Simulation summary

LDA gives N2SSeTeY4 (P-1) (P-1 ordering, 80% unlike pairs) a me* of 0.61 mₑ.

PBEsol gives AuCu5Sn6 (C2/m) a shortest Cu–neighbor distance in the first coordination shell of 2.483 Å and a maximum distance from Cu to its first-shell neighbors of 2.761 Å.

PBEsol+SOC gives Hf2WV2Se10 (P-3m1) a DOS near EF (about ±0.4 eV) of 0.529 states/eV per atom, a max. atomic spin moment ms of 1.252 μB and a magnitude of the largest atomic orbital magnetic moment of 0.018 μB.

r2SCAN predicts that AlPt2Si (P2_1/m) has a volume of 15 Å³ per atom.

MS-PBEl predicts that A15 AuV3 has a DOS near EF (about ±0.2 eV) of 1.574 states/eV per atom.

r2SCAN+rVV10 predicts that Cd4SSe3 (P3m1) has a second-order elastic constant C33 of 85.99 GPa, a second-order elastic constant C44 of 12.27 GPa, a polycrystalline Poisson's ratio ν (Hill average) of 0.381, a vL (polycrystal) of 3.722 km/s, a transverse wave speed cT in a polycrystalline solid of 1.630 km/s and a θD^el of 181.1 K.

r2SCAN gives Pb5Se6Sn (P-3m1) (+3% equibiaxial strain in (11-20), other strain components zero) a calculated direct gap Eg,dir of 0.628 eV.

LDA predicts that CdPd7 (Fm-3m) (remark: doubtful) has a DOS near EF (about ±0.2 eV) of 1.412 states/eV per atom.

MACE-MPA-0 (machine-learned potential) predicts that D019 Ir3W (+1.6% equibiaxial strain in (11-20), other strain components zero) has an E(ε) − E(0) of 22.31 meV/atom and a half-trace of the in-plane stress tensor (compression negative) of 14.47 GPa.

PBEsol predicts that Ge2HfO8Si (P-1) (P-1 ordering, 50% unlike pairs) has a volume of 10 Å³ per atom.

HSE06 predicts that FH4Na5 (R-3m) ((0001) plane strained biaxially by -0.5%) has a calculated Eg of 4.7 eV.

r2SCAN gives Co5Mn2 (R-3m) a DOS near EF (about ±0.2 eV) of 0.772 states/eV per atom, a DOS spin polarization near EF of -39.95 % and a max. atomic spin moment ms of 3.295 μB.

PBEsol gives PtCu6Tl (P-6m2) a calculated Eg of 0.0 eV.

PET-OMAD-S (machine-learned potential) gives As2In5N3 (I4/mmm) (under 9 GPa pressure) (remark: doubtful: it relaxed to a cell whose proportions differ from the given one's by over 8%) a volume of 16 Å³ per atom.

r2SCAN predicts that CuSc2Ti (P4/mmm) (-1% [001] uniaxial strain) has a volume of 19 Å³ per atom.

r2SCAN predicts that Fe3Ni (Immm) (at 4 GPa) has a DOS near EF (about ±0.2 eV) of 0.711 states/eV per atom, a Fermi velocity averaged over the Fermi surface of 3.629 10⁵ m/s, a DOS spin polarization near EF of -62.72 % and a max. atomic spin moment ms of 2.850 μB.

HSE06 gives La2NiO6V (R-3) ((0001) plane strained biaxially by +1%) (remark: not the ground state) a total magnetic moment per atom of 0.3 μ_B/atom.

MN15-L gives MgGa2HfO6 (R3) (+3% uniaxial strain along [0001]) a calculated direct gap Eg,dir of 4.487 eV.

r2SCAN gives AgAuCs6O2 (P-6m2) a calculated Eg of 1.7 eV.

OFR2 gives MoNi5 (P-62m) (under 20 GPa pressure) a DOS near EF (about ±0.2 eV) of 1.056 states/eV per atom.

r2SCAN predicts that AlAs4GaIn2 (R3m) has a volume of 26 Å³ per atom.

r2SCAN predicts that Ba2IrCuAl4 (Amm2) has a volume of 24 Å³ per atom.

PET-OMat-S (machine-learned potential) predicts that Ir2InB (Cmcm) (+0.5% uniaxial strain along [010]) has an E(ε) − E(0) of 0.251 meV/atom and a longitudinal stress in uniaxial tension (+) or compression (−) of 1.171 GPa.

rSCAN predicts that In4NP2Sb (P3m1) (P3m1 ordering, 10% unlike pairs) has a DOS near EF (about ±0.4 eV) of 0.092 states/eV per atom.